First-principles data

Q: What does r2SCAN+rVV10 give for Mg2In5Bi4 (P2/m)?
A: The main component Vzz of the EFG tensor at Mg is -0.29 ×10²¹ V/m², the η of the EFG at Mg is 0.37, the modulus of the magnesium nuclear quadrupole coupling e²Qq/h is 1.38 MHz and the highest Mg NQR frequency is 0.403 MHz.

Task: estimate the r2SCAN meta-GGA result for YPtSn3 (I4mm).
Answer: main component Vzz of the EFG tensor at Y -1.85 ×10²¹ V/m² and η of the EFG at Y 0.00

Task: estimate the r2SCAN meta-GGA result for Ta3Cr (P4/mmm).
Answer: main component Vzz of the EFG tensor at Cr -0.28 ×10²¹ V/m², η of the EFG at Cr 0.00, modulus of the chromium nuclear quadrupole coupling e²Qq/h 1.01 MHz and highest Cr NQR frequency 0.504 MHz

Task: estimate the r2SCAN meta-GGA result for PbGa4S7 (Pc).
Answer: main component Vzz of the EFG tensor at Pb -23.7 ×10²¹ V/m² and η of the EFG at Pb 0.72

Q: What does r2SCAN meta-GGA give for CaRh6Sn3Si (P-6m2)?
A: The main component Vzz of the EFG tensor at Ca is -1.02 ×10²¹ V/m², the η of the EFG at Ca is 0.00, the modulus of the calcium nuclear quadrupole coupling e²Qq/h is 1.01 MHz, the highest Ca NQR frequency is 0.216 MHz, the main component Vzz of the EFG tensor at Sn is 12.8 ×10²¹ V/m² and the η of the EFG at Sn is 0.62.

Task: estimate the r2SCAN meta-GGA result for Y6GeP2S3 (C2/m).
Answer: main component Vzz of the EFG tensor at Ge 0.48 ×10²¹ V/m², η of the EFG at Ge 0.84, modulus of the germanium nuclear quadrupole coupling e²Qq/h 2.25 MHz, highest Ge NQR frequency 0.353 MHz, main component Vzz of the EFG tensor at P 0.69 ×10²¹ V/m² and η of the EFG at P 0.35

Task: estimate the r2SCAN+U+rVV10 result for (NH4)2Cu3(PO3F)4 (P21/c).
Answer: main component Vzz of the EFG tensor at N -0.76 ×10²¹ V/m², η of the EFG at N 0.72, modulus of the nitrogen nuclear quadrupole coupling e²Qq/h 0.378 MHz and highest N NQR frequency 0.352 MHz

Task: estimate the r2SCAN+rVV10 result for Ge2I3Br (C2/m).
Answer: main component Vzz of the EFG tensor at Br 4.31 ×10²¹ V/m², η of the EFG at Br 0.67, modulus of the bromine nuclear quadrupole coupling e²Qq/h 32.1 MHz and highest Br NQR frequency 17.2 MHz

Q: What does r2SCAN+rVV10 give for C9H11CuNO3 (P-1)?
A: The main component Vzz of the EFG tensor at N is -5.41 ×10²¹ V/m², the η of the EFG at N is 0.05, the modulus of the nitrogen nuclear quadrupole coupling e²Qq/h is 2.68 MHz, the highest N NQR frequency is 2.04 MHz, the main component Vzz of the EFG tensor at Cu is -6.96 ×10²¹ V/m² and the η of the EFG at Cu is 0.32.

Q: What does r2SCAN+U give for Ag2BiCuF8 (P-1)?
A: The main component Vzz of the EFG tensor at Ag is 9.53 ×10²¹ V/m², the η of the EFG at Ag is 0.30, the main component Vzz of the EFG tensor at Bi is 18.3 ×10²¹ V/m², the η of the EFG at Bi is 0.83, the modulus of the bismuth nuclear quadrupole coupling e²Qq/h is 187 MHz and the highest Bi NQR frequency is 29.3 MHz.

Task: estimate the r2SCAN meta-GGA result for MgAgP (P63/mmc).
Answer: main component Vzz of the EFG tensor at Mg 0.24 ×10²¹ V/m², η of the EFG at Mg 0.00, modulus of the magnesium nuclear quadrupole coupling e²Qq/h 1.14 MHz, highest Mg NQR frequency 0.343 MHz, main component Vzz of the EFG tensor at Ag 15.5 ×10²¹ V/m² and η of the EFG at Ag 0.00

Task: estimate the r2SCAN meta-GGA result for Rb2AcTa2O7 (I4/mmm).
Answer: main component Vzz of the EFG tensor at Ta -13.1 ×10²¹ V/m², η of the EFG at Ta 0.00, modulus of the tantalum nuclear quadrupole coupling e²Qq/h 1008 MHz and highest Ta NQR frequency 216 MHz

Task: estimate the r2SCAN meta-GGA result for Y8As3Se5 (R-3m).
Answer: main component Vzz of the EFG tensor at As -0.94 ×10²¹ V/m², η of the EFG at As 0.72, modulus of the arsenic nuclear quadrupole coupling e²Qq/h 7.05 MHz and highest As NQR frequency 3.82 MHz

Q: What does r2SCAN meta-GGA give for TiNb2Ga2 (P4/mbm)?
A: The main component Vzz of the EFG tensor at Ti is 1.03 ×10²¹ V/m², the η of the EFG at Ti is 0.00, the modulus of the titanium nuclear quadrupole coupling e²Qq/h is 6.17 MHz, the highest Ti NQR frequency is 1.32 MHz, the main component Vzz of the EFG tensor at Nb is 1.64 ×10²¹ V/m² and the η of the EFG at Nb is 0.45.

Q: What does r2SCAN meta-GGA give for MgPt4P6 (C2/c)?
A: The main component Vzz of the EFG tensor at Mg is -0.74 ×10²¹ V/m², the η of the EFG at Mg is 0.70, the modulus of the magnesium nuclear quadrupole coupling e²Qq/h is 3.56 MHz and the highest Mg NQR frequency is 0.989 MHz.

Task: estimate the r2SCAN+rVV10 result for C4H2ClN3O2 (Pna21).
Answer: main component Vzz of the EFG tensor at Cl 34.7 ×10²¹ V/m², η of the EFG at Cl 0.25, modulus of the chlorine nuclear quadrupole coupling e²Qq/h 68.5 MHz and highest Cl NQR frequency 34.6 MHz

Task: estimate the r2SCAN+U result for MnP2O7 (P21/c).
Answer: main component Vzz of the EFG tensor at Mn 0.46 ×10²¹ V/m², η of the EFG at Mn 0.95, modulus of the manganese nuclear quadrupole coupling e²Qq/h 3.70 MHz and highest Mn NQR frequency 0.988 MHz

Task: estimate the r2SCAN+U result for BiNiO3 (R-3).
Answer: main component Vzz of the EFG tensor at Bi 17.4 ×10²¹ V/m², η of the EFG at Bi 0.00, modulus of the bismuth nuclear quadrupole coupling e²Qq/h 177 MHz, highest Bi NQR frequency 29.5 MHz, main component Vzz of the EFG tensor at Ni 0.06 ×10²¹ V/m² and η of the EFG at Ni 0.00

Task: estimate the r2SCAN+rVV10 result for Ba3Sn4Bi4 (Immm).
Answer: main component Vzz of the EFG tensor at Sn -6.47 ×10²¹ V/m² and η of the EFG at Sn 0.37

Task: estimate the r2SCAN meta-GGA result for SrC6 (P63/mmc).
Answer: main component Vzz of the EFG tensor at Sr -9.64 ×10²¹ V/m², η of the EFG at Sr 0.00, modulus of the strontium nuclear quadrupole coupling e²Qq/h 71.1 MHz, highest Sr NQR frequency 11.9 MHz, main component Vzz of the EFG tensor at C 0.72 ×10²¹ V/m² and η of the EFG at C 0.03

Q: What does r2SCAN meta-GGA give for ThCr2Si2-type KNi2Se2 (I4/mmm)?
A: The main component Vzz of the EFG tensor at K is -0.91 ×10²¹ V/m², the η of the EFG at K is 0.00, the modulus of the potassium nuclear quadrupole coupling e²Qq/h is 1.33 MHz, the highest K NQR frequency is 0.667 MHz, the main component Vzz of the EFG tensor at Ni is -2.85 ×10²¹ V/m² and the η of the EFG at Ni is 0.00.

Task: estimate the r2SCAN+U result for Ce2SCl4 (C2/c).
Answer: main component Vzz of the EFG tensor at S 1.39 ×10²¹ V/m², η of the EFG at S 0.43, modulus of the sulfur nuclear quadrupole coupling e²Qq/h 2.33 MHz and highest S NQR frequency 1.20 MHz

Q: What does r2SCAN+rVV10 give for C12H9F6N4P (P21)?
A: The main component Vzz of the EFG tensor at P is -0.55 ×10²¹ V/m² and the η of the EFG at P is 0.35.

Q: What does r2SCAN meta-GGA give for MgPtNpO6 (P-31c)?
A: The main component Vzz of the EFG tensor at Mg is 0.00 ×10²¹ V/m², the main component Vzz of the EFG tensor at O is 11.3 ×10²¹ V/m², the η of the EFG at O is 0.59, the modulus of the oxygen nuclear quadrupole coupling e²Qq/h is 6.97 MHz and the highest O NQR frequency is 1.97 MHz.

Q: What does r2SCAN meta-GGA give for Ni8GaSi2 (C2/m)?
A: The main component Vzz of the EFG tensor at Ga is -4.51 ×10²¹ V/m², the η of the EFG at Ga is 0.00, the modulus of the gallium nuclear quadrupole coupling e²Qq/h is 18.7 MHz, the highest Ga NQR frequency is 9.33 MHz, the main component Vzz of the EFG tensor at Si is 2.43 ×10²¹ V/m² and the η of the EFG at Si is 0.61.

Q: What does r2SCAN meta-GGA give for Y2AsO (R-3m)?
A: The main component Vzz of the EFG tensor at Y is 3.22 ×10²¹ V/m², the η of the EFG at Y is 0.00, the main component Vzz of the EFG tensor at As is 4.68 ×10²¹ V/m², the η of the EFG at As is 0.00, the modulus of the arsenic nuclear quadrupole coupling e²Qq/h is 35.2 MHz and the highest As NQR frequency is 17.6 MHz.

Task: estimate the r2SCAN meta-GGA result for InAlP2 (I-42d).
Answer: main component Vzz of the EFG tensor at In 1.77 ×10²¹ V/m², η of the EFG at In 0.00, modulus of the indium nuclear quadrupole coupling e²Qq/h 33.0 MHz, highest In NQR frequency 5.51 MHz, main component Vzz of the EFG tensor at Al -0.32 ×10²¹ V/m² and η of the EFG at Al 0.00

Q: What does r2SCAN meta-GGA give for MgIr2Ga3 (Cmmm)?
A: The main component Vzz of the EFG tensor at Mg is 4.36 ×10²¹ V/m², the η of the EFG at Mg is 0.36, the modulus of the magnesium nuclear quadrupole coupling e²Qq/h is 21.0 MHz and the highest Mg NQR frequency is 6.14 MHz.

Q: What does r2SCAN meta-GGA give for HfPS (Immm)?
A: The main component Vzz of the EFG tensor at Hf is -5.28 ×10²¹ V/m², the η of the EFG at Hf is 0.09, the modulus of the hafnium nuclear quadrupole coupling e²Qq/h is 431 MHz, the highest Hf NQR frequency is 92.2 MHz, the main component Vzz of the EFG tensor at P is 8.16 ×10²¹ V/m² and the η of the EFG at P is 0.46.

Q: What does r2SCAN meta-GGA give for La2MgPt3Ga4 (P-4m2)?
A: The main component Vzz of the EFG tensor at La is 9.12 ×10²¹ V/m², the η of the EFG at La is 0.01, the modulus of the lanthanum nuclear quadrupole coupling e²Qq/h is 45.4 MHz, the highest La NQR frequency is 9.74 MHz, the main component Vzz of the EFG tensor at Mg is -0.14 ×10²¹ V/m² and the η of the EFG at Mg is 0.00.

Task: estimate the r2SCAN meta-GGA result for Ac2PH2Cl (P-3m1).
Answer: main component Vzz of the EFG tensor at Ac 27.8 ×10²¹ V/m², η of the EFG at Ac 0.00, main component Vzz of the EFG tensor at P -0.29 ×10²¹ V/m², η of the EFG at P 0.00, main component Vzz of the EFG tensor at H -0.29 ×10²¹ V/m² and η of the EFG at H 0.00

Task: estimate the r2SCAN meta-GGA result for Zr2(PO4)2(SeO4) (Cc).
Answer: main component Vzz of the EFG tensor at Se 2.45 ×10²¹ V/m² and η of the EFG at Se 0.86